Calculated properties

## MgZrO3 [R3c, no. 161], (11-20) face, 10.7 Å thick
PBEsol results
electron affinity χ: 2.64 eV

## Al4Ga2Te3Se3, two-dimensional (2D) nanosheet
PBEsol+D3(BJ) results
remark: doubtful
electron affinity χ: 3.63 eV

## MoSeTe [P-3m1, no. 164], two-dimensional (2D) nanosheet, N = 3 layers
rev-vdW-DF2 results
remark: doubtful
electron affinity χ: 3.90 eV

## ordered In0.5Ga0.5N [P3m1, no. 156], (11-20) face, 8.4 Å thick
PBEsol results
electron affinity χ: 4.70 eV

## ordered MoSe0.5S1.5 [Cm, no. 8], two-dimensional (2D) nanosheet, 1 monolayer
r²SCAN+rVV10 results
remark: doubtful
electron affinity χ: 3.94 eV

## In2CS [R3m], (11-20) surface, 11.5 Å film
PBE results
electron affinity χ: 4.44 eV

## BSbO4 [I4_1/amd, no. 141], (110) face, 8.9 Å thick
LDA results
electron affinity χ: 6.83 eV

## R8 Si [R-3], (11-20) surface, 16.5 Å film, hydrogen-capped
AM05 results
electron affinity χ: 4.02 eV